DFT results

Compound, Space group, Functional, Bulk modulus [GPa]
monoclinic PbCdBr2I2, C2/m, rVV10, 19
tetragonal WFePt2, P4/mmm, MACE-MPA-0 (machine-learned potential), 263
Pd3In2Sb, Cmcm, DFT (PBEsol), 116
tetragonal In2GaAsSb2, I-4m2, MACE-MPA-0 (machine-learned potential), 46
hexagonal ordered Hf2In0.5Ga0.5N, P-6m2, DFT (PBEsol), 164
tetragonal BaIrRhB2, I-4m2, SevenNet-l3i5 (machine-learned potential), 91
orthorhombic AgGa2AsSe2, F222, DFT (r2SCAN), 63
tetragonal Pt2Co3Ru3Al8, I4/mmm, PET-OMat-S (machine-learned potential), 188